Task: estimate the HSE06 result for Lu$_4$Li$_3$Na$_3$O$_9$ (#11).
Answer: electronic dielectric constant 3.19, wavenumber of the lowest optical phonon at the Γ point 31 cm^-1 and maximum zone-center phonon frequency with LO-TO splitting 792 cm^-1